Calculated properties

When Zn2SSe (I-42d) (-1% biaxial strain in the (110) plane) is calculated with hybrid DFT (HSE06), the theoretical Eg^dir is 2.783 eV, the E_strained − E_unstrained is 1.747 meV atom⁻¹ and the avg. in-plane stress (+ = tension) is -1.310 GPa. When Si₂C₃ (I4̄m2, #119) (at 10 gigapascals) is calculated with DFT (r2SCAN), the volumetric strain is -3.738 %.